Simulation summary

## GaSb-I, -2% biaxial strain in the (001) plane
PET-MAD-S 1.6 (machine-learned potential) results
volume per atom: 28.3 Å³ per atom